Calculated properties

With r2SCAN, we obtain for Zn₂Au₂AgBa in #164 an unscreened Drude plasma energy of 4.76 eV, a minimum unscreened plasma energy over polarizations of 2.46 eV, a lowest plasmon excitation energy of 7.37 eV, a localised surface plasmon Q factor (−ε_1/ε_2) for 633 nm light of 0.40, a solar absorptance α_s (opaque) of 34 % and a light transmittance τ_v of a 10 nm layer of 28 %.

With r2SCAN, we obtain for Ba4Bi3O11 in Amm2 a plasma energy of 1.30 eV, a root-mean-square Fermi velocity of 2.77 ×10⁵ m/s, a product of electrical resistivity ρ and carrier mean free path λ of 83.1 ×10⁻¹⁶ Ω m², a minimum plasma energy ħω_p of 0.30 eV, a maximum Drude plasma frequency of 1.60 eV and a ρλ along the most favorable axis of 56.4 ×10⁻¹⁶ Ω m².

Calculations on HfZr2Ge2 in P4/mbm with r2SCAN yield a bulk modulus K of 134 GPa.

With r2SCAN+rVV10, we obtain for Sr3Au4Sb4 in Immm an imaginary part of the dielectric constant due to interband transitions at 0.5 eV of 29, an imaginary part of the dielectric constant due to interband transitions at 0.75 eV of 36, an imaginary part of the dielectric constant due to interband transitions at 1 eV of 22, an imaginary part of the dielectric constant due to interband transitions at 1.25 eV of 12, an imaginary part of the dielectric constant due to interband transitions at 1.5 eV of 11 and an imaginary part of the dielectric constant due to interband transitions at 2 eV of 16.

With r2SCAN, we obtain for PdSe₂O₆ in #14 a ⟨V_Bader⟩(Pd) of 10.8 Å^3, a ⟨V_Bader⟩(Se) of 15.3 Å^3 and a ⟨V_Bader⟩(O) of 14.6 Å^3.

Calculations on GaZn₂Hf₂ in #12 with r2SCAN yield an electric field gradient V_zz at Ga of 4.91 ×10²¹ V/m², a (V_xx − V_yy)/V_zz at the Ga site of 0.41, a magnitude of the Ga quadrupole coupling constant of 20.3 MHz and a highest Ga NQR frequency of 10.4 MHz.

With r2SCAN, we obtain for V₂InK₃O₈ in #164 an energy separation ΔE to the next valence band of 0.00 eV.

With r2SCAN shifted to the HSE06 gap, we obtain for Ag₂CaSiF₈ in #10 a direct absorption onset at α = 1 μm⁻¹ of 4.99 eV, a theoretical onset energy in excess of the band gap E_g of 0.92 eV, a direct absorption onset at α = 10 μm⁻¹ of 7.51 eV, an absorption coefficient at 589 nm from direct transitions of 0.00 per μm and an ideal PCE at 0.5 μm absorber thickness (direct transitions only) of 0.0 %.

Calculations on InZnNiZr in #216 with r2SCAN yield a reflectance trough wavelength of 600 nm and a reflectivity at the dip of 42 %.

Calculations on Sn₄RuLa₂ in #38 with r2SCAN yield a resistivity × MFP, worst axis of 50.6 ×10⁻¹⁶ Ω m².

With r2SCAN+SOC, we obtain for Rb₄PoSe in #123 a SOC-induced valence-band spin splitting of 0.00 meV, an α (VB spin splitting) of 0.00 eV Å, a spin splitting of the conduction band of 0.00 meV and a conduction-band spin-splitting coefficient α of 0.00 eV Å.

Calculations on MnMgLa₂O₆ in #148 with r2SCAN+U yield a theoretical direct gap E_g^dir of 3.07 eV.